First-principles data

O_i point defect near the interface of a-Al2O3 on a-SiO2, 4.7 Å into the amorphous Al2O3 from interface 1, bonded to 2 Al + 1 O at charge +1, bonded to 3 Al at charge -2, Fermi level at the VBM of amorphous Al2O3, against O2 molecules; HSE06 (remark: one site in one model; includes a wider rearrangement of the stack; the defect moves or rebonds away from this site; not converged with the cell's size; its depth differs with its charge; not checked against measurements); defect formation energy in charge state -2: 4.28 eV
α-Al2O3 in R-3c, Pt on Al's site, charge 0, spin 1/2, about C1 symmetry, nucleus: O with 4 Al at 1.82 to 2.01 Å, 4.26 Å from the atom with the most spin; HSE06; ¹⁷O HFC principal value A_ii (lowest in magnitude): -4.36 MHz; intermediate-magnitude principal value of the ¹⁷O hyperfine tensor: -4.45 MHz; principal component of A(¹⁷O) with the largest absolute value: -7.87 MHz; core contribution to the ¹⁷O Fermi contact term: 0.76 MHz
dissociation of H from adsorbed BH2OC(CH3)(CHC(CH3)(O)), leaving BHOC(CH3)(CHC(CH3)(O))* with H* also adsorbed, at Ir(100); RPBE//rev-vdW-DF2 (remark: not checked against measurements; a bond is so stretched that an adsorbate may be little more than its pieces; a lower, chelated state may have been missed); reaction energy with each species adsorbed separately: -0.52 eV
the reaction Rh(CH2CHCHCH2)(Cp)* → Rh(CH2CHCHCH2)* + (Cp)* on Rh(211) precovered with 7.9 NH per nm², 1.78 nm² cell; harmonic transition-state theory on RPBE//rev-vdW-DF2 (remark: may be too fast, as any rise to the separated fragments isn't counted); log10 of the probability of reaction per impinging gas molecule at 300 °C, provided the layer does not block it: -26.1
uncovered (111) face of CoSi2 with a terminal silicon–cobalt–silicon trilayer, O atom (bonded to C and Ti) of intact adsorbed Ti(OMe)4, coverage 0.91 per nm²; RPBE ΔSCF on r2SCAN+rVV10 geometries (remark: its lab check passed, but had no case like this; the hole is probably overscreened in this small cell); O 1s binding energy (referenced to the Fermi level, calibrated to one measured line): 531.52 eV
a-In-Zn-O (cation ratio In:Zn = 1:2), Zn atom (bonded to 4 O at 1.93 to 2.03 Å), defect-free, quenched sample 3; r2SCAN (remark: such values missed their lab check; a learned potential made the glass); ⁶⁷Zn quadrupole coupling constant (C_Q): 25.1 MHz; quadrupolar asymmetry: 0.52
wurtzite BeO in P63mc, B on Be's site next to interstitial H, in its lowest form at each charge; DD-r2SCAN (remark: not checked against measurements); Ω_rel for q = -2 with E_F at the valence-band maximum: 15.7 Å³; charge-state -2 relaxation volume, Fermi level pinned to the conduction band edge: -0.6 Å³; slope of defect formation energy vs. (001) biaxial tensile strain, charge state -2, Fermi level at VBM: -557 meV/%; dE_f/dε for uniaxial stress ∥ [100] (ε > 0 in tension, q = -2, E_F = E_VBM, min. over orientations): -267 meV/%; maximum strain derivative of the defect formation energy over orientations, uniaxial tension along [100], charge state -2, Fermi level at the VBM: -148 meV/%
cleavage of AlCl3* into AlCl2* and Cl* on NiAl(110) with Al/Ni termination and 3.0 preadsorbed EtCp per nm², 1.64 nm² cell; harmonic transition-state theory on rev-vdW-DF2 (remark: this method missed its lab check on clean surfaces' barriers; any barrier to entering the layer is left out; may be too fast, as any rise to the separated fragments isn't counted); log10 of the probability of reaction per impinging gas molecule at 300 °C, provided the layer does not block it: 0.0